Calculated properties

We ran rev-vdW-DF2 on the Ti(CH₃C(CH₃)O) adsorbate on the TiN(100) slab with a terminating layer of N and Ti and found that its adsorbate C–O bond length is 1.44 Å.